Simulation summary

Calculations on CdZn2STeSe [C2, #5] with DFT (PBEsol) yield a polycrystalline transverse sound velocity of 2.058 km/s and an elastic Debye temperature θ_D of 235.5 K.
Calculations on Cu2AlBSe4 [I-4] with SevenNet-l3i5+D3(BJ) (machine-learned potential) yield an atomic volume of 19 A^3/atom.
Calculations on Zr3TiV2C6 [P3m1] with DFT-LDA yield a computed band gap E_g of 0.0 eV.
Calculations on Mg2LaScMn4Al2 [C222, #21] with r²SCAN+SOC yield a magnetization M of 0.8 μ_B/atom.
Calculations on HfSi [Cmcm, #63] with DFT-LDA yield a heat of formation of -0.9 eV atom⁻¹. Experiment gives HfSi (Pnma) a formation enthalpy of -34 kcal/mol (298 K, listed as formation energy).
Calculations on Cd4HgTe5 [R3m] with r²SCAN+D3(BJ)-ATM (remark: doubtful: it includes the strain energy of another functional's geometry) yield a heat of formation of -0.5 eV atom⁻¹.
Calculations on SrAl3Si [I4mm, #107] with PET-MAD-S 1.6 (machine-learned potential) yield a minimum optical phonon frequency ω_min at the Γ point (imaginary modes negative) of 110.6 1/cm.
Calculations on Na2CuAs [Cmcm, #63] with PET-OMat-S (machine-learned potential) yield an atomic volume of 21 A^3/atom.
Calculations on KNaAl2Po3Te [C2, #5] with DFT-LDA yield a heat of formation of -0.6 eV atom⁻¹.
With r2SCAN meta-GGA, we obtain for Al4AsSb3 [P-4m2, #115] a minimum optical phonon frequency ω_min at the Γ point (imaginary modes negative) of 63.34 1/cm, a Tr(κ_L)/3 at 300 K of 41.31 W/m-K, a κ_ph(300 K) perpendicular to the c axis of 44.71 W/m-K, a κ_L along the c axis at 300 K of 34.51 W/m-K and an average lattice thermal conductivity of the isotopically pure crystal at 300 K of 42.69 W/m-K.
Calculations on InP [Cmc2_1, #36] with B3LYP yield a computed band gap E_g of 1.6 eV. Measurements on InP (F-43m) find a band gap of 1.35 eV (300 K).
Calculations on Sn9Si [R3m, #160] (+3% biaxial strain in the (0001) plane) with PET-MAD-S 1.6 (machine-learned potential) (remark: without LO-TO splitting) yield a top zone-centre optical mode of 308 1/cm.
Calculations on LaScO3 [P-6m2] with PET-OMat-S+D3(BJ) (machine-learned potential) (remark: without LO-TO splitting) yield a top zone-centre optical mode of 655 1/cm.
Calculations on Ba2AuAs [Fm-3m] with PET-OMAD-S (machine-learned potential) (remark: without LO-TO splitting) yield a top zone-centre optical mode of 104 1/cm.
With r2SCAN meta-GGA, we obtain for Hf3MoSi2 [Cmmm] an atomic volume of 17 A^3/atom.
Calculations on SrCaB4C4 [I422, #97] with SG4 yield a harmonic average of the effective mass of holes over crystal directions of 0.501 m_0, a polycrystalline shear modulus in the Voigt-Reuss-Hill approximation of 97.30 GPa, a Hill-averaged Young's modulus of 236.3 GPa, a highest Γ-point phonon frequency of the simulation cell of 1287 1/cm, a mixing enthalpy with respect to I4/mcm CaB2C2 and I4/mcm SrB2C2 of 12.10 meV atom⁻¹ and a polycrystalline Poisson's ratio ν (Hill average) of 0.214.